Simulation summary

[r2SCAN meta-GGA] InAlP2 [I-42d], (101) surface plane, outermost layer a half layer of P, subsurface In: energy of occupied surface states above the valence band maximum = 0.28 eV, energy of the lowest unoccupied surface state below the CBM = 0.23 eV, tensile surface stress τ averaged over in-plane directions = 1.9 N/m